{"formula": "O interstitial defect in a low-density amorphous InGaZnO₄ network (4.75 g cm⁻³)", "case": "charge state q = -1, O with one Ga neighbor at 1.84 Å and In neighbors at 2.09 and 2.21 Å", "xc": "r²SCAN", "remark": "a learned potential made the glass", "QTAIM charge of that O atom [e]": -1.29}